DFT results

Sc₅Ru₄Al (space group #123) | r²SCAN | R(450 nm): 42 % | R(550 nm): 45 % | R(633 nm): 41 % | R(650 nm): 40 %
quadruple perovskite SrCu₃Sn₄O₁₂ | r²SCAN | net magnetization: 0.15 μB/atom
CaAgBi (space group #189) | r2SCAN+rVV10 | minimum silver–bismuth bond distance d_min: 2.94 Å | minimum calcium–bismuth bond distance d_min: 3.22 Å
Sr2Pt6AlB (space group R-3m) | r²SCAN | principal component of the electric field gradient at the strontium site: 1.81 ×10²¹ V/m² | ηQ(Sr): 0.00 | modulus of the strontium nuclear quadrupole coupling e²Qq/h: 13.3 MHz | highest nuclear quadrupole resonance frequency of strontium: 2.22 MHz | principal component of the electric field gradient at the aluminum site: -4.45 ×10²¹ V/m² | ηQ(Al): 0.00